DFT-HSE06 gives the hydrogen–fluorine complex (Hᵢ–F_O) in α-quartz silica (P3₂21, no. 154) (charge -1, spin 1/2, about C1 symmetry, nucleus: F with 1 Si at 1.68 Å, part of the defect, 2.79 Å from the atom with the most spin) (remark: this charge is never the stable one; in a test radical the isotropic part was over 25% off the all-electron value) a ¹⁹F principal hyperfine coupling constant (smallest in magnitude) of -13.6 MHz, an intermediate-magnitude principal value of the ¹⁹F hyperfine tensor of -19.2 MHz, a largest-magnitude principal value of the ¹⁹F hyperfine tensor of 149 MHz and a core-polarization contribution to the isotropic ¹⁹F hyperfine constant of -32.9 MHz.
DFT-HSE06 predicts that the vacancy–fluorine complex (Vac_Ga–F_N) in hexagonal gallium nitride (charge 0, spin 1/2, about C1 symmetry, nucleus: F with 3 Ga at 2.06 to 2.11 Å, part of the defect, 3.62 Å from the atom with the most spin) (remark: in a test radical the isotropic part was over 25% off the all-electron value) has a ¹⁹F principal hyperfine coupling constant (smallest in magnitude) of -0.19 MHz, an intermediate-magnitude principal value of the ¹⁹F hyperfine tensor of -5.74 MHz, a largest-magnitude principal value of the ¹⁹F hyperfine tensor of -5.92 MHz and a core-polarization contribution to the isotropic ¹⁹F hyperfine constant of -0.39 MHz.
DFT-HSE06 gives the fluorine–oxygen complex (Fᵢ–O_C) in 4H-silicon carbide (4H polytype, charge 0, spin 1/2, on the quasi-cubic site of C, about Cs symmetry, nucleus: F with 2 Si at 1.67 to 1.98 Å, part of the defect, 1.98 Å from the atom with the most spin) (remark: in a test radical the isotropic part was over 25% off the all-electron value) a ¹⁹F principal hyperfine coupling constant (smallest in magnitude) of 484 MHz, an intermediate-magnitude principal value of the ¹⁹F hyperfine tensor of 485 MHz, a largest-magnitude principal value of the ¹⁹F hyperfine tensor of 510 MHz and a core-polarization contribution to the isotropic ¹⁹F hyperfine constant of 5.62 MHz.
DFT-HSE06 gives Sn on Si's site next to interstitial F in diamond cubic Si (Fd-3m) (charge 0, spin 1/2, about Cs symmetry, nucleus: F with 1 Si at 1.66 Å and 1 Sn at 2.20 Å, part of the defect, 2.2 Å from the atom with the most spin) (remark: this charge is never the stable one; probably depends on the cell's size; in a test radical the isotropic part was over 25% off the all-electron value) a ¹⁹F principal hyperfine coupling constant (smallest in magnitude) of 224 MHz, an intermediate-magnitude principal value of the ¹⁹F hyperfine tensor of 224 MHz, a largest-magnitude principal value of the ¹⁹F hyperfine tensor of 243 MHz and a core-polarization contribution to the isotropic ¹⁹F hyperfine constant of 0.42 MHz.
DFT-HSE06 gives the hydrogen–fluorine complex (Hᵢ–Fᵢ) in monoclinic hafnium oxide (charge -1, spin 1/2, about C1 symmetry, nucleus: F with 3 Hf at 2.10 to 2.49 Å and 2 O at 2.25 Å, part of the defect, 3.45 Å from the atom with the most spin) (remark: this charge is never the stable one; in a test radical the isotropic part was over 25% off the all-electron value) a ¹⁹F principal hyperfine coupling constant (smallest in magnitude) of 1.43 MHz, an intermediate-magnitude principal value of the ¹⁹F hyperfine tensor of 1.50 MHz, a largest-magnitude principal value of the ¹⁹F hyperfine tensor of 8.99 MHz and a core-polarization contribution to the isotropic ¹⁹F hyperfine constant of -0.85 MHz.